Calculated properties

Task: estimate the TASK on r2SCAN geometries result for InGaZnO4 (R3m) doped with tungsten to 7.7×10²⁰ atoms/cm³ (6.25% of the zinc sites) (Ga, Zn in separate layers, ordered array of neutral dopants, undoped-host r2SCAN cell, site point group 3m, SOC off) (remark: not checked against measurements).
Answer: average position of the lowest minority-spin W d state in the conduction band above E_VBM 5.05 eV, E_min(W d, minority spin, CB) − E_VBM 4.98 eV, top of the lowest tungsten d level, minority spin, in the conduction band, above the valence band edge 5.11 eV, percent occupancy of the lowest minority-spin W d resonant level in the conduction band 0.0 % and fraction on W of the lowest W d level in the minority-spin conduction band 68 %